DFT results

compound, case, theory, remark, "E_B (bound if positive) relative to 2 separate interstitial F atoms at 3.8 Å in a-SiO2, for E_F = E_midgap(a-InGaZnO4) [eV]", "binding energy of 2 F atoms relative to separate interstitials 3.8 Å into amorphous SiO2 (positive if bound), Fermi level at the amorphous InGaZnO4 conduction-band edge [eV]"
an O vacancy with added 2 F near the interface of amorphous SiO2 on amorphous InGaZnO4, 0.7 Å into the amorphous InGaZnO4 from interface 2, DFT (r2SCAN), one site in one model; a lower structure may be missing; not checked against measurements, 3.54, 3.54